First-principles data

Sc3Rh2Ga3Ge (P-62m)
functional: r2SCAN
real part of the relative permittivity at 633 nm: 2.5
imaginary part of the relative permittivity at 633 nm: 23

Sr3Al4Sn2 (P-62m)
functional: r2SCAN
real part of the relative permittivity at 633 nm: -2.0
imaginary part of the relative permittivity at 633 nm: 29

Mg5Cu (C2/m)
functional: r2SCAN
real part of the relative permittivity at 633 nm: -32
imaginary part of the relative permittivity at 633 nm: 14

ZrTaIr6 (P4/mmm)
functional: r2SCAN
real part of the relative permittivity at 633 nm: 13
imaginary part of the relative permittivity at 633 nm: 19

La3Ni7Al2 (R-3m)
functional: r2SCAN
real part of the relative permittivity at 633 nm: -3.1
imaginary part of the relative permittivity at 633 nm: 22

SrNi2Sb2 (I4/mmm)
functional: r2SCAN
real part of the relative permittivity at 633 nm: -2.5
imaginary part of the relative permittivity at 633 nm: 14

Y6Pd5Zn (Cmmm)
functional: r2SCAN
real part of the relative permittivity at 633 nm: -4.5
imaginary part of the relative permittivity at 633 nm: 8.4

Th2Au (I4/mcm)
functional: r2SCAN
real part of the relative permittivity at 633 nm: -20
imaginary part of the relative permittivity at 633 nm: 26

Ba3Pd2Au4 (C2/m)
functional: r2SCAN
real part of the relative permittivity at 633 nm: 2.8
imaginary part of the relative permittivity at 633 nm: 10

TaMo3B2C2 (Amm2)
functional: r2SCAN
real part of the relative permittivity at 633 nm: 11
imaginary part of the relative permittivity at 633 nm: 31

Ca3Cu2 (Cmc2_1)
functional: r²SCAN+rVV10
real part of the relative permittivity at 633 nm: -10
imaginary part of the relative permittivity at 633 nm: 6.4

Y2Pd5Cu5 (Pmmm)
functional: r2SCAN
real part of the relative permittivity at 633 nm: -7.8
imaginary part of the relative permittivity at 633 nm: 23

La2Ni3SnGe4 (P-4m2)
functional: r2SCAN
real part of the relative permittivity at 633 nm: 1.2
imaginary part of the relative permittivity at 633 nm: 20

La6Mg23Sb (Fm-3m)
functional: r2SCAN
real part of the relative permittivity at 633 nm: -13
imaginary part of the relative permittivity at 633 nm: 20

Rh2CuInB (P4/mmm)
functional: r2SCAN
real part of the relative permittivity at 633 nm: 5.4
imaginary part of the relative permittivity at 633 nm: 13

YScPtAg (P4mm)
functional: r2SCAN
real part of the relative permittivity at 633 nm: -5.0
imaginary part of the relative permittivity at 633 nm: 9.1